Computed values

rev-vdW-DF2 predicts that AsSeCl [P63mc] has a ΔEf of -0.46 eV atom⁻¹.
SG4 gives Zn2SnSe3S [Cm] a ΔEf of -0.50 eV atom⁻¹.
HSE06+D3(BJ) gives IF3 [Cmc21] (remark: doubtful: the cell's symmetry or starting geometry may have kept it from a lower structure) a theoretical band gap of 3.63 eV.
MS0 predicts that Al5PAsSb3 [No. 44] (P = 3 GPa) has an atomic volume of 25.3 Å³/atom.
r2SCAN+SOC gives Y2ScInN4 [No. 47] a hole eff. mass (directional harmonic avg.) of 0.425 m0.
HISS predicts that MgHf3O4 [No. 221] has an atomic volume of 11.4 Å³/atom.
WC predicts that SnSi3 [No. 59] (uniaxial strain ∥ [010]: -4.5%) has an elastic strain energy of 19.36 meV atom⁻¹ and a uniaxial normal stress (compression negative) of -5.932 GPa.
GW (G0W0@HSE06) predicts that MgZnSe2 [No. 115] ([100]–[001] shear strain: +0.75%) has a theoretical band gap of 3.57 eV.
DFT-r2SCAN gives Ag4Al3 [No. 71] ((001) biaxial strain, ε = -2%) a lattice parameter a of 2.916 Å, a cell parameter along the b axis of 3.842 Å, a c of 20.00 Å, a D_calc of 7.597 g/cm³, an avg. NN distance rNN of 2.757 Å and a minimum first-shell coordination distance d_min of Ag of 2.730 Å.
optB88-vdW predicts that AuSn2 [R-3m] (+1.5% shear strain between [11-20] and [0001]) (remark: without LO-TO splitting) has a highest optical phonon frequency at Γ of 97 cm⁻¹.
DFT-r2SCAN predicts that NaAgPbCdCl6 [R3] has an atomic volume of 26.3 Å³/atom.
DFT-r2SCAN gives AlInGa2As3Sb [No. 38] ((001) biaxial strain, ε = +3%) a longest In–neighbour distance in the first coordination sphere of 2.723 Å and an out-of-plane strain normal to (001) of -2.890 %.